Computed values

crystal & symmetry & functional & calculated E$_g$ [eV] \\
\hline
CsCdAlSe3 & C2 & hybrid DFT (HSE06) & 2.9 \\
Lu$_2$AgNbO$_6$ & R3 & hybrid DFT (HSE06) & 4.4 \\
KCu$_4$Te$_4$ & P-6m2 & DFT (r2SCAN) & 0.0 \\
CuF$_3$ (copper trifluoride) & R-3c & hybrid DFT (HSE06) & 3.7 \\